Crystal & Space group & System & Theory & Remark & Result \\
\hline
K2NaLiSSe & Pmm2 & +1% biaxial strain in the (100) plane, other dimensions held & r2SCAN+D3(BJ) & - & energy difference ΔE with respect to the unstrained lattice 1.023 meV atom⁻¹; half-trace of the in-plane stress tensor (compression negative) 0.647 GPa \\
ScNb2Mn3 & P4/mmm & at 2 GPa & GGA-PBEsol & without LO-TO splitting & highest-frequency Γ mode without LO–TO splitting 277 cm⁻¹ \\
TiW$_2$Ta$_3$ & P3m1, #156 & - & r²SCAN & - & D(E) averaged from about 0.2 eV below to about 0.2 eV above E$_F$ 1.051 states/eV per atom; polarization-averaged intraband plasma energy 5.232 eV; basal-plane Drude plasma energy ħω_p 5.310 eV; c-axis unscreened plasma energy 5.075 eV; orientationally averaged ρλ figure of merit 8.081 10⁻¹⁶ Ω m²; in-plane ρ$_0$ × λ (⊥ c) 7.804 10⁻¹⁶ Ω m² \\
PbFe$_2$Ba$_3$O$_9$ & P$\bar{3}$m1, #164 & - & r²SCAN & not the ground state; without LO-TO splitting & highest-frequency Γ mode without LO–TO splitting 631 cm⁻¹ \\
tin telluride & Cmcm, #63 & - & rVV10 & doubtful: it relaxed to a cell whose proportions differ from the given one's by over 8% & lowest optical-branch frequency at the BZ center (negative for an imaginary mode) 12.61 cm⁻¹ \\
In$_3$CuLa$_4$ & Pmm2, #25 & uniaxially strained by -0.5% along [010] & PET-OMat-S (machine-learned potential) & - & V/N 31.0 Å³/atom \\
In$_6$N$_2$PAs$_3$ & P3m1, #156 & - & HSE06 & doubtful: it includes the strain energy of another functional's geometry & E$_{form}$ -0.02 eV atom⁻¹ \\
AuNi$_2$MgN & P4/mmm, #123 & - & PBEsol+DMFT & - & largest local d moment surviving at long times in the paramagnet 0.125 μB; largest instantaneous d-shell moment m$_{inst}$ 1.039 μB; effective mass enhancement 1.497 \\
La2AgGa3 & P3m1 & - & PET-OMAD-S (machine-learned potential) & - & bulk modulus B$_0$ 62 GPa \\
CsCl-type iron monosilicide & - & +1% biaxial strain parallel to (110) & r²SCAN & doubtful: the average over energy may be far from the value at the Fermi level itself, and can even change the other way & D(E) averaged from about 0.2 eV below to about 0.2 eV above E$_F$ 0.281 states/eV per atom \\
Ca$_3$As$_2$P & P$\bar{6}$2m, #189 & uniaxially strained by +0.75% along [0001] & SevenNet-0 (machine-learned potential) & - & V/N 26.2 Å³/atom \\
CuAg & P4/mmm, #123 & - & PET-OMAD-S (machine-learned potential) & - & E$_{form}$ 0.10 eV atom⁻¹ \\
Fe$_2$BaSi$_2$N & I4/mmm, #139 & - & GGA-PBEsol & - & net spin moment 0.39 μB/atom \\
CuMoTi$_2$ & P4/mmm, #123 & - & GGA-PBEsol & - & elastic constant C$_{13}$ 105.0 GPa; elastic constant C$_{33}$ 229.9 GPa; elastic constant C$_{44}$ 36.96 GPa; polarization-averaged intraband plasma energy 4.725 eV; basal-plane Drude plasma energy ħω_p 4.777 eV; orientationally averaged ρλ figure of merit 8.525 10⁻¹⁶ Ω m² \\
AuCoSr$_2$N & P4/mmm, #123 & - & PET-OMat-S (machine-learned potential) & - & elastic constant C$_{44}$ 22.25 GPa; Poisson's ratio (Voigt–Reuss–Hill average) 0.286; longitudinal wave velocity of the polycrystalline aggregate 3.961 km/s; transverse acoustic velocity v$_T$ in polycrystalline form 2.167 km/s; Debye temperature from elastic wave velocities 260.4 K \\
Zr$_4$S$_2$Se$_5$Te & P3m1, #156 & using the Sn$_4$S$_2$Se$_5$Te cell parameters & r2SCAN-L & - & D(E) averaged from about 0.4 eV below to about 0.4 eV above E$_F$ 0.225 states/eV per atom \\
Bi$_6$Pt$_5$Ca & R32, #155 & - & GGA-PBEsol & - & E$_{form}$ -0.13 eV atom⁻¹ \\
CaMg$_3$O$_4$ & Pmmm, #47 & - & LDA & - & calculated energy band gap 4.30 eV \\
dinickel boride & I4/mcm, #140 & at 3 GPa & GGA-PBEsol & without LO-TO splitting & highest-frequency Γ mode without LO–TO splitting 510 cm⁻¹ \\
2H-gold & - & - & HISS & - & lowest optical-branch frequency at the BZ center (negative for an imaginary mode) 49.93 cm⁻¹ \\
HgMgS$_2$ & P3m1, #156 & uniaxially strained by +2.25% along [1$\bar{1}$00] & PET-OMAD-S (machine-learned potential) & - & V/N 24.0 Å³/atom \\
LuNaSe$_2$ & R$\bar{3}$m, #166 & - & HSE06 & - & calculated smallest direct gap 3.944 eV \\
CdZnAt$_4$ & P222$_1$, #17 & - & PET-MAD-S 1.6 (machine-learned potential) & - & V/N 41.9 Å³/atom \\
SrTiSb & I4/mmm & on the lattice of SrScSb & HSE06 & - & calculated energy band gap 0.00 eV \\
Zn$_6$NbZr & P4/mmm, #123 & - & optB86b-vdW & - & D(E) averaged from about 0.2 eV below to about 0.2 eV above E$_F$ 0.529 states/eV per atom \\
SnCu$_6$Ge & P$\bar{6}$m2, #187 & - & r2SCAN-L & - & D(E) averaged from about 0.2 eV below to about 0.2 eV above E$_F$ 0.277 states/eV per atom \\
Al$_2$BeSe$_4$ & I$\bar{4}$, #82 & - & r²SCAN & - & highest phonon frequency at q = 0 for the cell used in the calculation 495.4 cm⁻¹ \\
In$_2$TeS$_4$ & C2/m, #12 & -1.5% biaxial strain parallel to (001) & MACE-MPA-0+D3(BJ) (machine-learned potential) & - & lowest optical-branch frequency at the BZ center (negative for an imaginary mode) 37.96 cm⁻¹ \\
Pt$_5$Mn & Cmmm, #65 & biaxially strained by +2% in the (010) plane, cell otherwise fixed & PET-OMat-S (machine-learned potential) & without LO-TO splitting & highest-frequency Γ mode without LO–TO splitting 182 cm⁻¹ \\
Ga2O3 & Pbcn & -2% uniaxial strain along [001] & GGA-PBEsol & - & energy difference ΔE with respect to the unstrained lattice 3.445 meV atom⁻¹; stress along the uniaxial loading direction (positive for tension) -5.895 GPa \\
Bi$_2$CaO$_6$ & P$\bar{3}$1m, #162 & - & PET-OMat-S (machine-learned potential) & - & elastic constant C$_{44}$ 32.14 GPa; Poisson's ratio (Voigt–Reuss–Hill average) 0.297; longitudinal wave velocity of the polycrystalline aggregate 4.404 km/s; transverse acoustic velocity v$_T$ in polycrystalline form 2.366 km/s; Debye temperature from elastic wave velocities 315.5 K \\
NbTiCAs & P6$_3$mc, #186 & - & HSE12+SOC & - & D(E) averaged from about 0.2 eV below to about 0.2 eV above E$_F$ 0.172 states/eV per atom \\